DFT results

1. DyNbO4 in I41/a, interstitial Ag: the study of a defect in HSE06 (with r2SCAN's lattice and size correction) (remark: 4f levels left out) depth of the defect donor level from the conduction band edge (HSE06 hybrid functional) 1.27 eV, acceptor transition level of the defect above the valence band maximum (HSE06) 4.65 eV, HSE06 trap depth of the deepest defect level, relative to the nearest band edge 1.44 eV